First-principles data

Crystal, System, Functional, Remark, Thermochemical threshold energy at 0 K [eV]
electron-attachment-induced OH loss from gas-phase Se(OH)2 giving Se(OH)⁻, -, r²SCAN-D4//ωB97X-D3(BJ), not checked against measurements, 1.12
the gas-phase dissociative electron attachment e⁻ + AlMe(NHMe) → Al(NHMe) + CH3⁻, -, B2GP-PLYP-D3(BJ)//ωB97X-D3(BJ), not checked against measurements, 1.72
the gas-phase ion-pair formation e⁻ + SiCl2(AsH3) → SiCl(AsH3)⁺ + Cl⁻ + e⁻, -, ωB97M-V//ωB97X-D3(BJ), not checked against measurements, 7.15
gas-phase dissociative ionization e⁻ + Mo(NtBu)Br → MoBr⁺ + NtBu + 2 e⁻, -, B2GP-PLYP-D3(BJ)//ωB97X-D3(BJ), not checked against measurements, 12.87
the gas-phase ion-pair formation e⁻ + F3NO → NF3⁺ + O⁻ + e⁻, -, ωB97M-V//ωB97X-D3(BJ), not checked against measurements, 13.87
gas-phase dissociative ionization e⁻ + ZrCl3(SMe) → ZrCl3⁺ + SMe + 2 e⁻, -, B2GP-PLYP-D3(BJ)//ωB97X-D3(BJ), not checked against measurements, 11.51
gas-phase Si(SiCl3)Cl2⁺ production via e⁻ + Si3Cl8 → Si(SiCl3)Cl2⁺ + SiCl3 + 2e⁻, parent molecule: octachlorotrisilane, PBE0-D3(BJ)//ωB97X-D3(BJ), not checked against measurements, 10.72
the gas-phase ion-pair formation e⁻ + RuOCl2 → RuOCl⁺ + Cl⁻ + e⁻, -, CCSD(T)//ωB97X-D3(BJ), not checked against measurements; some of this molecule's thresholds have a large triples correction; a ground state's spin is unsure; spin-contaminated, 9.01
neutral Br loss channel in DEA to gaseous COBr2 leaving COBr⁻ as a loosely bound complex, -, r²SCAN-D4//ωB97X-D3(BJ), not checked against measurements, -0.66
the gas-phase dissociative ionization e⁻ + GaH2(OEt) → GaH(OEt) + H⁺ + 2 e⁻, -, PBE0-D3(BJ)//ωB97X-D3(BJ), not checked against measurements, 16.86
gas-phase ion-pair formation e⁻ + BCl2(dmp) → BCl2⁻ + dmp⁺ (rearranged) + e⁻, dmp: 3-dimethylaminopropyl, ωB97M-V//ωB97X-D3(BJ), not checked against measurements, 9.01
gas-phase dissociative ionization e⁻ + Re(O)Me → ReO⁺ + CH3 + 2 e⁻, -, B2GP-PLYP-D3(BJ)//ωB97X-D3(BJ), not checked against measurements; a ground state's spin is unsure, 12.13
gas-phase dissociative electron attachment e⁻ + Ir(CO)(CNMe) → Ir(CNMe)⁻ + CO, CNMe: methyl isocyanide, CCSD(T)//ωB97X-D3(BJ), "not checked against measurements; includes a large, rough spin-orbit shift", 1.09
ion-pair production in the gas phase (e + OsO2Cl → OsO2⁺ + Cl⁻ + e), -, CCSD(T)//ωB97X-D3(BJ), not checked against measurements; some of this molecule's thresholds have a large triples correction, 10.38
gas-phase ion-pair formation e⁻ + SiMe2(NHSiMe3) → SiMe2⁻ + NHSiMe3⁺ (rearranged) + e⁻, -, r²SCAN-D4//ωB97X-D3(BJ), not checked against measurements, 8.95
gas-phase ion-pair formation e⁻ + SnH(OMe) → SnH⁺ + OCH3⁻ + e⁻, -, ωB97M-V//ωB97X-D3(BJ), not checked against measurements, 9.02
the gas-phase dissociative ionization e⁻ + SbBr2 → SbBr + Br⁺ + 2 e⁻, -, PBE0-D3(BJ)//ωB97X-D3(BJ), not checked against measurements, 14.47
the gas-phase dissociative ionization e⁻ + AlS → Al + S⁺ + 2 e⁻, -, PBE0-D3(BJ)//ωB97X-D3(BJ), not checked against measurements, 14.59
SnF3(AsH3) + F⁻ channel of DEA to gaseous SnF4(AsH3), -, PBE0-D3(BJ)//ωB97X-D3(BJ), not checked against measurements, 1.25
the gas-phase dissociative electron attachment e⁻ + SnMe(SiH3) → Sn(SiH3)⁻ + CH3, -, B2GP-PLYP-D3(BJ)//ωB97X-D3(BJ), not checked against measurements, 0.76
reaction NSi2H6(g) + e⁻ → SiH3NSiH2⁺(g) + H(g) + 2e⁻, parent molecule: disilylaminyl radical, r²SCAN-D4//ωB97X-D3(BJ), not checked against measurements, 10.54
"dissociative (e,2e) reaction of gas-phase NiHI leading to neutral NiH and the I⁺ ion", -, ωB97M-V//ωB97X-D3(BJ), "not checked against measurements; includes a large, rough spin-orbit shift", 12.43
H⁺ + Os + 2e⁻ channel in the electron ionization of gas-phase OsH, -, PBE0-D3(BJ)//ωB97X-D3(BJ), not checked against measurements, 16.28
the gas-phase dissociative electron attachment e⁻ + CHF2OCH3 → CHF2 + OCH3⁻, parent molecule: difluoromethyl methyl ether, r²SCAN-D4//ωB97X-D3(BJ), not checked against measurements, 2.57
reaction HNCO(g) + e⁻ → HNC⁺(g) + O(g) + 2e⁻, parent molecule: isocyanic acid, CCSD(T)//ωB97X-D3(BJ), -, 17.67
gas-phase dissociative electron attachment e⁻ + MoCpH2 → MoCpH⁻ + H, -, PBE0-D3(BJ)//ωB97X-D3(BJ), not checked against measurements, 1.84
the gas-phase dissociative ionization e⁻ + POI2 → POI⁺ + I + 2 e⁻, -, PBE0-D3(BJ)//ωB97X-D3(BJ), not checked against measurements, 10.57
"electron-induced cleavage of a free Sc(SiH3)Cl2 molecule into neutral ScCl2, the SiH3⁺ fragment ion and 2 outgoing electrons", -, PBE0-D3(BJ)//ωB97X-D3(BJ), not checked against measurements, 10.65
the gas-phase ion-pair formation e⁻ + RuCl2(CO)3 → RuCl(CO)3⁺ + Cl⁻ + e⁻, -, ωB97M-V//ωB97X-D3(BJ), not checked against measurements, 7.36
gas-phase ion-pair process e⁻ + B(NH2)2 → B(NH2)⁺ + NH2⁻ + e⁻, -, CCSD(T)//ωB97X-D3(BJ), not checked against measurements, 12.14
reaction CF2BrI(g) + e⁻ → CF2Br⁺(g) + I(g) + 2e⁻, -, r²SCAN-D4//ωB97X-D3(BJ), -, 10.36
gas-phase dissociative ionization e⁻ + InMe(NMe2)2 → InMe(NMe2) + NMe2⁺ + 2 e⁻, -, ωB97M-V//ωB97X-D3(BJ), "not checked against measurements; a ground state's spin is unsure; the ion is taken intact, though it has a lower isomer", 11.32